| formula | symmetry | theory | remark | energy of formation [eV per atom] |
|---|---|---|---|---|
| orthorhombic Au<sub>3</sub>Yb | #59 | HSE06 | doubtful: it includes the strain energy of another functional's geometry | -0.49 |